Computed values

With PET-OMAD-S (machine-learned potential), we obtain for orthorhombic TaRhPt (space group Imm2) a shear modulus (Hill average) of 89.48 GPa, a Young's modulus (Hill average) of 240.2 GPa, a Poisson's ratio (Hill average) of 0.342, a longitudinal speed of sound in a polycrystal of 4.627 km/s, a transverse speed of sound in a polycrystal of 2.265 km/s and an elastic Debye temperature of 305.8 K.
Calculations on monoclinic BiRhI6 (space group C2) (-2.25% uniaxial strain along [100]) with SevenNet-l3i5+D3(BJ) (machine-learned potential) (remark: without LO-TO splitting) yield a highest zone-center phonon frequency of 165 cm⁻¹.
With SevenNet-0 (machine-learned potential), we obtain for rhombohedral PbSnTe2 (space group R3m) a lowest optical phonon at the zone centre (negative if imaginary) of 40.79 cm⁻¹.
Calculations on tetragonal CsRbCa2Sb2 (space group P4mm) with DFT-r2SCAN yield a density of 3.516 g/cm³, a mean distance to the nearest neighbour of 3.405 Å, a lattice constant a of 5.432 Å, a lattice constant c of 8.678 Å and a mean distance from the Sb site to its 4 nearest neighbours of 3.176 Å.